* an isolated pair of neutral Ca and Co atoms, lowest electronic state found, relative to the separate atoms: scalar-relativistic ωB97M-V (remark: not checked against measurements) interaction energy (0.5 Å apart) 1020.8 eV, interaction energy (0.6 Å apart) 536.3 eV, interaction energy (0.7 Å apart) 289.1 eV, interaction energy (0.8 Å apart) 164.2 eV, interaction energy (0.9 Å apart) 97.59 eV, interaction energy (1 Å apart) 59.52 eV
* OH adsorbed on Al-terminated Al3Ta(110): RPBE//rev-vdW-DF2 (remark: the same calculation in rev-vdW-DF2 missed its lab check) formation energy (against H2O(g) and H2(g)) -1.13 eV
* amorphous InGaZnO4 (cooled at 3 K/ps), O atom (neighbours Ga at 1.83 Å (which has 4 O), Ga at 1.85 Å (4 O), Zn at 1.97 Å (4 O)), defect-free, quenched sample 3: r²SCAN (remark: not checked against measurements; a learned potential made the glass) initial-state O 1s binding-energy shift (relative to its element's mean in the defect-free film) 0.40 eV
* SiH2Cl* dissociation to SiHCl* + H* at the (111) surface of iridium: RPBE//rev-vdW-DF2 (remark: not checked against measurements) reaction energy (each species adsorbed separately) -0.87 eV
* titanium–bismuth neutral-atom pair in isolation, lowest electronic state found, relative to the separate atoms: scalar-relativistic CCSD(T) (remark: not checked against measurements) interaction energy (1 Å apart) 201.4 eV
* Al_Hf–V_O pair at the 180° (100) DW in polar o-phase HfO2 (Pca2_1), with the tetragonal pattern kept and the polar layers in register, charge +1, defect at (0, 0, 0) and (0.25, -0.25, 0.25) of the non-polar parent's cell, 3-fold O site, one defect per 51 Å² of wall: r2SCAN+rVV10 (remark: not checked against measurements; uncorrected for its images' field, which can attract the wall) size of its energy difference between the two domains 0.719 eV
* β-Si3N4(0001) (NH2: 6.0 nm⁻², NH: 6.0 nm⁻²), etch step (*N)2(*NH)SiF + H2O(g) → (*N)2SiF(OH)···*NH2 (H2O adding across the Si-N back bond (to *NH); biaxially strained by +2%), 1.56 nm² cell: HSE06-D3(BJ)//r2SCAN+rVV10 (remark: not checked against measurements) adsorption energy before reaction (negative if bound) -0.41 eV, reaction energy (from the separated reactants to the product) 0.61 eV
* NO* → N* + O* on Ni-terminated δ-Ni2Si(100) (b < a < c setting): RPBE//rev-vdW-DF2 activation barrier from the adsorbed reactant 1.37 eV